Simulation summary

- AlNi₂Si (P4/mmm): r2SCAN net spin moment 0.00 μB/atom